DFT results

ωB97X-D3(BJ) predicts that the gas-phase formation of Y(SiCl3)Cl2 and SiCl4 from YCl3 and Si2Cl6 by silylation has a Y-Cl distance (reacting bond in the first reactant) of 2.43 Å, a Y-Cl Mayer bond order (reacting bond in the first reactant) of 1.02, a Hirshfeld charge on the Y in the first reactant of 0.87 e, a Si-Si distance (reacting bond in the second reactant) of 2.31 Å, a Si-Si Mayer bond order (reacting bond in the second reactant) of 0.90 and a Hirshfeld charge on the Si at the reaction site in the second reactant of 0.24 e.